Calculations on Ti2CoAl5 (C2/m, monoclinic) with HSE yield a density of electronic states g(E) within roughly 0.2 eV on either side of the Fermi level of 0.368 states/eV per atom, a Voigt–Reuss–Hill shear modulus of 71.55 GPa, a Hill Young's modulus EH of 179.7 GPa, an isotropic Poisson ratio (VRH) of 0.256, a longitudinal sound velocity vl (polycrystalline) of 7.364 km s⁻¹ and a transverse sound velocity vt of the polycrystalline aggregate of 4.217 km s⁻¹.